First-principles data

r2SCAN gives a Zn atom (bonded to 4 O; 3.12 Å from the defect) at an O vacancy (charge 0; the missing O was bonded to 1 Ga and 3 Zn; nearest metals Ga at 1.6 Å, Zn at 1.8 Å, Zn at 1.8 Å, Zn at 3.1 Å and Ga at 3.4 Å) in a-InGaZnO₄ (cooling rate 3 K/ps) (remark: not checked against measurements; a learned potential made the glass; with the core hole its sign may differ) an initial-state Zn 1s binding energy relative to the average for zinc in the defect-free film of 0.58 eV and a Zn 1s binding energy shift in the initial-state approximation, relative to the same atom without the defect of 0.49 eV.